Simulation summary

r²SCAN+rVV10 run on a parallel bilayer of H-WTe2 on GaS midway between AbbA BcB and AbbA CaC stacking, sites lettered from the bottom, anions in capitals, strained to a common lattice (remark: not checked against measurements) finished: energy relative to AbbA BcB stacking = 8.19 meV per unit cell, interlayer distance between facing atomic planes = 3.534 angstrom, ΔV (top vacuum − bottom vacuum) = -17.4 mV